Within r2SCAN on r2SCAN+rVV10 geometries, a surface Al atom (bonded to 4 O; 3.0 Å below the adsorbate-free surface's top heavy atom) beside reacted W(NtBu)2(NMe2)2 (turned into C12H31N4W (with H from the slab, on O)) on a-Al₂O₃ functionalized with OH at 7.2 groups/nm² (adsorbed at a surface density of 0.45 × 10¹⁴ per cm²) (remark: one small patch, and a learned potential made the glass; the surface is metastable, as it has a lower form; other products may be lower) is found to have a ground-state partial charge on Al from Bader analysis of 2.48 e and a QTAIM charge of Al in the presence of the core hole, including the hole's charge of 2.94 e.